DFT results

crystal, functional, remark, result
*CCHCH2CO → *CCHCHCO + *H over Ru(0001), optB88-vdW//rev-vdW-DF2, the same calculation in rev-vdW-DF2 missed its lab check, barrier height from the adsorbed reactant to the transition state 0.39 eV
the reaction MoBr4* → MoBr3* + Br* on Mo(321), RPBE//rev-vdW-DF2, it probably has a faster way to split; further bonds break past the saddle, "barrier height from the adsorbed reactant to the transition state 0.07 eV; apparent activation barrier, referenced to the gas-phase reactant -4.28 eV"